r²SCAN-L predicts that hexagonal IrZnGa (P-62m) has a D(E) averaged from about 0.2 eV below to about 0.2 eV above E_F of 0.379 states/eV per atom. r²SCAN gives cubic Cu2Si (Fm-3m) a D_calc of 6.263 g/cm3, a mean NN distance of 2.373 Å, a unit-cell parameter a of 5.480 Å and a Si-site bond length averaged over the 8 nearest neighbours of 2.373 Å.